Computed values

Within r²SCAN+rVV10, Ge2Bi2O5 (space group P-3m1) is found to have a lowest optical phonon at the zone centre (negative if imaginary) of -267.3 cm⁻¹.
Within GGA-PBEsol, rhombohedral ScCuO2 is found to have a lowest optical phonon at the zone centre (negative if imaginary) of 133.7 cm⁻¹.
TiIr7 (space group Fm-3m) was studied in HSE, where its lowest optical phonon at the zone centre (negative if imaginary) equals 107.7 cm⁻¹.
Within GGA-PBEsol, Rh2O3(II)-type Ga2O3 (biaxially strained by +1% in the (010) plane, cell otherwise fixed) is found to have a lowest optical phonon at the zone centre (negative if imaginary) of 130.7 cm⁻¹.
Within r²SCAN, Hg7S2Se3Te2 (space group R3m) is found to have a lowest optical phonon at the zone centre (negative if imaginary) of 12.04 cm⁻¹.
Within rVV10, HfMoS3Te (space group P3m1) is found to have a lowest optical phonon at the zone centre (negative if imaginary) of 20.44 cm⁻¹.
SrCaCdS3 (space group C2/c) was studied in MACE-MPA-0+D3(BJ) (machine-learned potential), where its lowest optical phonon at the zone centre (negative if imaginary) equals 28.73 cm⁻¹.
Within HSE, MnFeAl2 (space group P4/mmm) (under biaxial strain of +1% in the (100) plane) is found to have a lowest optical phonon at the zone centre (negative if imaginary) of 151.5 cm⁻¹.